Simulation summary

compound & symmetry & method & volume [Å³ per atom] \\
\hline
RbLiIr$_4$B$_4$ & #123 & DFT-PBE & 15.5 \\